When O split-off from the MoO2(acac)2 adsorbate, leaving MoO(acac)2* and O*, on Mo(110) precoated with 24.0 B per square nanometre (1.75 nm² cell, acac: acetylacetonate) is calculated with harmonic transition-state theory on optB88-vdW//rev-vdW-DF2 (remark: the same calculation in rev-vdW-DF2 missed its lab check on clean surfaces' barriers; the barrier may be too high, as the path starts above the reactants' lowest state; the search may have missed a lower arrangement of the layer; may be too fast, as any rise to the separated fragments isn't counted), the log10 of the reaction probability per collision from the gas (300 °C) is 0.0. We ran harmonic transition-state theory on optB88-vdW//rev-vdW-DF2 on the reaction Ru(cymene)(tmm)* → Ru(CH2C(CH)CH2)(cymene)* + H* on Ru(0001) precovered with 3.8 NH per nm² (1.59 nm² cell, cymene: p-cymene, tmm: trimethylenemethane) (remark: the same calculation in rev-vdW-DF2 missed its lab check on clean surfaces' barriers; any barrier to entering the layer is left out; may be too fast, as any rise to the separated fragments isn't counted) and found that its log10 of the reaction probability per collision from the gas (300 °C, if the layer doesn't block it) is -0.4.